We ran MVS on cubic Pt7Sc in Fm-3m (remark: doubtful) and found that its density of states within about 0.2 eV of the Fermi level is 0.911 states/eV per atom.